Simulation summary

biaxially strained (−1.5%) clean Si(001)-(2×1), neutral S atom on Si's site, 2.29 nm² surface cell / r²SCAN+rVV10 (remark: its electronic state is in doubt) / mean length of the S atom's bonds to the host (in the third atomic layer (under a dimer row)) 2.37 Å / mean length of the S atom's bonds to the host (in the fourth atomic layer (between the dimer rows)) 2.44 Å / mean length of the S atom's bonds to the host (in the sixth atomic layer) 2.44 Å